Simulation summary

[PBEsol ΔSCF on r2SCAN geometries] zinc-blende GaP (F-43m), Y on Ga's site, charge 0, atom: P with 3 Ga at 2.34 Å and 1 Y at 2.63 Å, 2.6 Å from the defect (remark: such values missed their lab check, which had only other elements; one k-point can split like atoms by about 0.3 eV): P 2p XPS chemical shift relative to the defect-free host = -0.48 eV